Computed values

r²SCAN predicts that Y16NiRu15O48 [P-1] has a ρ of 6.85 g/cm^3, an energy above the lowest-energy combination of other phases of 70 meV per atom and a cohesive energy (E_coh) of 6.22 eV per atom.

r²SCAN predicts that tetragonal Pt17Zn4Sb2Cl [P4mm] (no spin) has a ρ of 17.15 g/cm^3, a cohesive energy (E_coh) of 4.77 eV per atom and a density of states at the Fermi level of 0.456 per eV per atom.

r²SCAN gives rhombohedral SrCdHf7O16 [R3] a ρ of 9.17 g/cm^3, an energy above the lowest-energy combination of other phases of 26 meV per atom and a cohesive energy (E_coh) of 7.26 eV per atom.

r2SCAN+U gives orthorhombic CrTiO3(OH) [Pmc2_1] a ρ of 4.04 g/cm^3 and an energy above the lowest-energy combination of other phases of 15 meV per atom.

r2SCANh predicts that orthorhombic BaTbAgTe3 [Cmcm] has a ρ of 6.64 g/cm^3 and an energy above the lowest-energy combination of other phases of -30 meV per atom.

r²SCAN predicts that orthorhombic Sr3Pd2O5 [Immm] has a ρ of 6.29 g/cm^3, an energy above the lowest-energy combination of other phases of 29 meV per atom and a cohesive energy (E_coh) of 4.88 eV per atom.

r²SCAN predicts that InAlSb2 [I-42d] has a ρ of 4.98 g/cm^3, an energy above the lowest-energy combination of other phases of 1 meV per atom and a cohesive energy (E_coh) of 3.03 eV per atom.

r²SCAN predicts that triclinic Ca35PdN12Te18 [P1] has a ρ of 4.04 g/cm^3, an energy above the lowest-energy combination of other phases of 33 meV per atom and a cohesive energy (E_coh) of 4.15 eV per atom.

r²SCAN gives orthorhombic HfFeSi [Pnma] a ρ of 9.75 g/cm^3, an energy above the lowest-energy combination of other phases of -60 meV per atom, a cohesive energy (E_coh) of 5.92 eV per atom and a density of states at the Fermi level of 0.21 per eV per atom.

r²SCAN predicts that tetragonal ZnAl2SiN4 [I-42m] has a ρ of 4.09 g/cm^3, an energy above the lowest-energy combination of other phases of 8 meV per atom and a cohesive energy (E_coh) of 5.35 eV per atom.

r2SCAN+rVV10 predicts that Au [Fm-3m] has a ρ of 18.99 g/cm^3, an energy above the lowest-energy combination of other phases of 2 meV per atom, a cohesive energy (E_coh) of 3.81 eV per atom and a density of states at the Fermi level of 0.27 per eV per atom. As measured, Au (Fm-3m) has a density of 19.32 g/cm³ (cast) and a cohesive energy of 3.81 eV per atom (0 K).

r2SCAN+U gives monoclinic K3MnO3 [P2_1/c] a ρ of 2.89 g/cm^3 and an energy above the lowest-energy combination of other phases of -44 meV per atom.

r2SCAN+rVV10 gives orthorhombic AgZnGaTe3 [C222_1] a ρ of 5.89 g/cm^3, an energy above the lowest-energy combination of other phases of 8 meV per atom and a cohesive energy (E_coh) of 2.94 eV per atom.

OFR2 gives Zr3C2 [R-3m] a ρ of 6.36 g/cm^3 and a density of states at the Fermi level of 0.37 per eV per atom.

r²SCAN predicts that tetragonal CsCaCo4P4 [P4/mmm] (no spin) has a ρ of 5.10 g/cm^3, a cohesive energy (E_coh) of 4.21 eV per atom and a density of states at the Fermi level of 0.686 per eV per atom.

r²SCAN predicts that tetragonal Fe8Si [I4/mmm] has a ρ of 7.47 g/cm^3, an energy above the lowest-energy combination of other phases of 80 meV per atom, a cohesive energy (E_coh) of 4.70 eV per atom and a density of states at the Fermi level of 0.58 per eV per atom.